Pb substituting for Ca in CaYS2 [R-3m] (1 in 7) was studied in r2SCAN+rVV10, where its density of electronic states g(E) within roughly 0.4 eV on either side of the Fermi level equals 0.359 states/eV per atom.

Within r²SCAN, a Cs substitutional on K (CsK) in K₂CdO₂ [Pbcn] (1 out of 16) is found to have a substitutional energy of 0.29 eV.

A Pd substitutional on Cu (PdCu) in wurtzite-stannite MgCu₂SiS₄ (1 out of 8) was studied in r2SCAN+rVV10, where its net spin magnetization integrated over the cell equals 1 μB and its largest local magnetic moment (spin contribution) equals 0.420 μB.

Within GGA-PBEsol, the (001) surface of rock-salt KBr [Fm-3m] (16.4 Å film) is found to have a valence band maximum below the vacuum level of 6.01 eV. In experiments on KBr (Fm-3m), the ionisation energy is 8.37 eV (photoelectric threshold).

La₃IrAu [Cmcm] was studied in r²SCAN, where its lattice parameter a equals 4.204 Å, its lattice parameter b equals 13.43 Å, its c-axis lattice parameter equals 10.77 Å, its theoretical density equals 8.807 g cm⁻³, its mean nearest-neighbor separation equals 2.916 Å and its shortest interatomic distance equals 2.864 Å.

Within SCAN+rVV10, a Se substitutional on O (SeO) (3-fold site) in monoclinic fergusonite LuNbO₄ (1 out of 16) is found to have a calculated maximum gap around the Fermi energy of 2.556 eV and a calculated highest occupied to lowest unoccupied eigenvalue gap of 2.556 eV.

Pt [Fm-3m] was studied in r²SCAN, where its density of electronic states g(E) within roughly 0.2 eV on either side of the Fermi level equals 1.753 states/eV per atom and its ⟨vF⟩ equals 4.301 10⁵ m/s.

The (101) surface of Pt5Zn4Ga [P4/mmm] (5.6 Å film) was studied in GGA-PBEsol, where its specific surface energy equals 1.70 J m⁻².

Ca₃TaN₃ [Cmcm] was studied in vdW-DF-cx, where its calculated electronic band gap equals 0.81 eV.

The (010) surface of Ta2Se3 [P21/m] (5.0 Å film) was studied in r²SCAN, where its electron affinity (EA) equals 4.17 eV.

Within PET-OMat-S (machine-learned potential), Ca₃ScNBiSb [C2/c] is found to have an E_form of -1.11 eV per atom.

Within MS1, SnGe₂Te₆ [C2/c] is found to have a mh* (harmonic average over directions) of 0.439 m_0.

TiMo₃Se₃Te₅ [P1] was studied in vdW-DF-cx, where its density of electronic states g(E) within roughly 0.4 eV on either side of the Fermi level equals 0.464 states/eV per atom.

A Pt substitutional on Au (PtAu) in AuCu₄Sn₃ [Pmm2] (1 out of 4) was studied in PET-MAD-S 1.6 (machine-learned potential), where its substitutional energy equals 0.04 eV.

Zr₃TiVAg [I4/mmm] was studied in GGA-PBEsol (remark: doubtful), where its net magnetic moment μ equals 0.07 Bohr magnetons per atom.

Within r2SCAN+SOC, the NaHgSe(010) surface [C2/m] (13.4-Å-thick slab) (remark: doubtful: it includes the strain energy of another functional's geometry) is found to have a specific surface energy of 0.23 J m⁻².

Within WC, the FeAuZn(001) surface [P4/nmm] (9.5-Å-thick slab) is found to have a density of electronic states g(E) within roughly 0.2 eV on either side of the Fermi level of 0.621 states/eV per atom, a spin polarization near the Fermi level of -43.54 % and a largest local magnetic moment (spin contribution) of 2.337 μB.

Within PET-OMat-S (machine-learned potential), Cu₃Ag₄AuAl [Cm] is found to have a polycrystalline transverse sound velocity of 1.590 km s⁻¹ and a Debye temperature (elastic) of 214.6 K.

Within r2SCAN+D3(BJ), a neutral vacancy on the Sn sublattice (VSn) (site 2 of 2) in ZrTiSn₂Se₈ [P3m1] (48-atom supercell, referenced to the pure elements) is found to have a ΔEf of 4.79 eV.

The (10-10) surface of Sc3PtZn3Si2 [P-62m] (16.9 Å film) was studied in r2SCAN+SOC, where its density of electronic states g(E) within roughly 0.2 eV on either side of the Fermi level equals 0.348 states/eV per atom.

A neutral vacancy on the Ge sublattice (VGe) (next to 3 Si and 1 Sn) in GeSiCSn [Pm] (32-atom supercell, referenced to the pure elements) was studied in HSE (remark: doubtful: it includes the strain energy of another functional's geometry), where its ΔEf equals 1.91 eV.

Within GGA-PBEsol, the TaNb₉(110) surface [P4/mmm] (6.9-Å-thick slab) is found to have a specific surface energy of 2.37 J m⁻².

Within r²SCAN, the In₂AsBi(110) surface [I-42d] (6.9-Å-thick slab) is found to have a calculated minimum direct band gap of 0.587 eV.

Within r2SCAN+rVV10, SrSbO₂Cl [P2₁/m] is found to have an E_form of -2.34 eV per atom.